First-principles data

* Si(111) grown on GeSb2Te4(0001): r²SCAN+rVV10 ideal work of separation 0.811 J/m², minimum distance across the interface d_min 2.71 angstrom, interfacial dipole 0.880 eV
* TiRu(110) grown on CaNb2O6(010): r²SCAN+rVV10 (remark: this method failed a lab check: work of separation) ideal work of separation 2.20 J/m²
* Sn(100) grown on MnPd(110), coincidence cell 3: r²SCAN+rVV10 ideal work of separation 2.21 J/m², minimum distance across the interface d_min 2.72 angstrom, contact potential difference Φ(Sn) − Φ(MnPd) -0.130 eV
* ZnGeO3(0001) grown on hexagonal MoS2(0001): r²SCAN+rVV10 ideal work of separation 0.518 J/m², minimum distance across the interface d_min 2.63 angstrom, interfacial dipole 0.530 eV
* I4/mmm Ba2ZrO4(001) on F-43m InSb(100): r²SCAN+rVV10 ideal work of separation 0.644 J/m², minimum distance across the interface d_min 2.16 angstrom, interfacial dipole -2.54 eV
* TaRu(111) grown on AgScSe2(10-10): r²SCAN+rVV10 (remark: this method failed a lab check: work of separation) ideal work of separation 2.55 J/m²
* KCl(100) grown on SrCuAs(10-10): r²SCAN+rVV10 ideal work of separation 0.498 J/m², minimum distance across the interface d_min 2.40 angstrom, interfacial dipole -2.49 eV
* SrSn2As2(0001) grown on MgO(100): r²SCAN+rVV10 (remark: this method failed a lab check: work of separation) ideal work of separation 0.317 J/m²
* Pd(111) grown on LiAlGe(110): r²SCAN+rVV10 (remark: this method failed a lab check: work of separation) ideal work of separation 3.26 J/m²
* Fm-3m PbSe(110) on I41/a NbO2(100): r²SCAN+rVV10 ideal work of separation 0.666 J/m², minimum distance across the interface d_min 2.40 angstrom, interfacial dipole -0.113 eV
* Ti(0001) grown on Bi2O2Se(103): r²SCAN+rVV10 (remark: this method failed a lab check: work of separation) ideal work of separation 3.78 J/m²
* PbTe(110) grown on ZnSnP2(110): r²SCAN+rVV10 ideal work of separation 0.672 J/m², minimum distance across the interface d_min 2.51 angstrom, interfacial dipole -0.807 eV